plutonium sesquioxide(0001) surface [P-3m1], 11.7 Å thin film by GGA-PBEsol (remark: doubtful) → N(E) within ~0.2 eV of EF 1.836 states/eV per atom, near-EF spin polarization 100 %
LaC8 [P6/mmm] by r2SCAN+D3(BJ) → N(E) within ~0.2 eV of EF 0.186 states/eV per atom
NiV2Se6 [C2/m], ultrathin sheet, 1 ML by r2SCAN+D3(BJ) → N(E) within ~0.2 eV of EF 0.284 states/eV per atom
BaPd4B(001) surface [Pnma], 17.9 Å thin film by LDA → N(E) within ~0.2 eV of EF 0.301 states/eV per atom